DFT results

According to phonons alone in r2SCAN, at 300 K, AlPt₄Si [P4/mmm] has an electronic mean free path ℓ at T = 300 K calculated with r²SCAN of 71.4 nm.